formula	space group	case	theory	remark	result
free pair of neutral calcium and lanthanum atoms	-	head-on impact, CM-frame energies, lowest electronic state obtained	scalar-relativistic MP2	not checked against measurements	minimum approach distance at an energy of 10 eV 1.819 Å; minimum approach distance at an energy of 30 eV 1.494 Å; minimum approach distance at an energy of 100 eV 1.151 Å; minimum approach distance at an energy of 300 eV 0.870 Å; minimum approach distance at an energy of 1000 eV 0.609 Å; minimum approach distance at an energy of 3000 eV 0.4232 Å
cubic Au	Fm-3m, No. 225	suspended (100)-oriented film, 0.62 nm in thickness,, 3-layer slab	PBEsol on rescaled r2SCAN geometries	this method missed its lab check on elements' work functions	electron work function 5.27 eV
α-cristobalite SiO2(101) with 2.4 OSiMe3 and 2.4 OH per nm²	-	etch step (*O)Si(CH3)3 + HF(g) + HF(g) → *OH + HF(g) + SiF(CH3)3(g) (HF breaking the last Si-O back bond, with a second HF as the proton's relay), 1.63 nm² cell	transition-state theory on rev-vdW-DF2//r2SCAN+rVV10	r2SCAN+rVV10 missed its lab check on barriers; a higher saddle may lie on the way	log10 of the kinetic constant in s⁻¹ for the adsorbed molecule passing over the barrier at 25 °C -11.5; log10 of the kinetic constant in s⁻¹ for the adsorbed molecule passing over the barrier at 250 °C -1.3; log10 of the kinetic constant in s⁻¹ for the adsorbed molecule passing over the barrier at 600 °C 4.1
3C-CSi	F-43m, No. 216	defect pair of O incorporated on the C sublattice and a vacancy on the Si sublattice, 3C polytype, charge -1, spin 1/2, about Cs symmetry, nucleus: O with 3 Si at 1.83 Å, part of the defect, 3.5 Å from the atom with the most spin	DD-PBE0 on HSE06 geometries	-	¹⁷O A<sub>iso</sub> 2.82 MHz; oxygen-17 anisotropic hyperfine constant b, defined by A∥ = a + 2b -0.28 MHz; ¹⁷O C<sub>Q</sub> 7.17 MHz; ∫(ρ↑ − ρ↓) dV over the atom's Voronoi cell 0.001 electrons